Calculations on a neutral vacancy on the Ni sublattice in ThCr2Si2-type KNi$_{2}$Se$_{2}$ (I4/mmm) (cell size N$_{atoms}$ = 25) with SCAN yield a N(E) within ~0.4 eV of E$_{F}$ of 1.042 states/eV per atom.
Calculations on the point defect W_Ti× (site 1 of 2) in monoclinic NbWTi2O8 (Cm) (supercell of 36 atoms) with PBE yield a N(E) within ~0.4 eV of E$_{F}$ of 0.268 states/eV per atom.
Calculations on VN (P6$_{3}$/mmc) with PBEsol+U yield a N(E) within ~0.4 eV of E$_{F}$ of 0.321 states/eV per atom.
With revPBE, we obtain for Fe incorporated on the Co sublattice in CoB (Pnma) (25% Fe doping) a N(E) within ~0.4 eV of E$_{F}$ of 0.539 states/eV per atom, a spin polarisation near the Fermi level of -30.91 %, a net spin magnetization integrated over the cell of 0.878 Bohr magnetons and a maximum atom-resolved spin moment of 0.920 Bohr magnetons.
With PBE+SOC, we obtain for SnGe (F-43m) a N(E) within ~0.4 eV of E$_{F}$ of 0.060 states/eV per atom.
Calculations on Fe$_{4}$Co$_{6}$MnPdNi$_{4}$ (Fmmm) with r²SCAN yield a N(E) within ~0.4 eV of E$_{F}$ of 0.688 states/eV per atom, a spin polarisation near the Fermi level of -60.36 % and a maximum atom-resolved spin moment of 3.510 Bohr magnetons.
Calculations on Fe incorporated on the Co sublattice (site 2 of 8) in Ir$_{3}$Co$_{8}$Ni$_{3}$ (P3m1) (12.5% Fe doping) with PBE yield a N(E) within ~0.4 eV of E$_{F}$ of 1.233 states/eV per atom, a spin polarisation near the Fermi level of -38.44 %, a net spin magnetization integrated over the cell of 17.77 Bohr magnetons and a maximum atom-resolved spin moment of 2.579 Bohr magnetons.
Calculations on a neutral vacancy on the Si sublattice (next to 4 Si) in Si$_{7}$C (P$\bar{4}$3m) (cell size N$_{atoms}$ = 32) with GFN1-xTB (tight binding) yield a N(E) within ~0.4 eV of E$_{F}$ of 0.247 states/eV per atom.